At the DFT (r2SCAN) level, Hf5Co2Au (I4/mcm) shows a DOS(E_F) of 0.83 per eV per atom.